Calculated properties

We ran HSE on a Si dangling bond (backed by two Ge and one O) with added O near the interface of HfO2/SiO2 on Si0.75Ge0.25(001) strained to Si (0.4 Å deep in Si0.75Ge0.25 from interface 4, the bottom (001) face of Si0.75Ge0.25 in contact with SiO2) (remark: one site in one model; shallow levels aren't counted; a lower structure may be missing; the passivant also bonds to other atoms; includes a wider rearrangement of the stack) and found that its charge state with the lowest formation energy at every Fermi level in the Si0.75Ge0.25 gap is -1 e.
When an O vacancy near the SiO2/strained-Si0.75Ge0.25(110) interface, strain set by Si (5.5 Å deep in the a-SiO2 layer measured from interface 2, bonded to 2 Si) is calculated with HSE (remark: one site in one model; shallow levels aren't counted), the charge state with the lowest formation energy at every Fermi level in the Si0.75Ge0.25 gap is 0.00 e.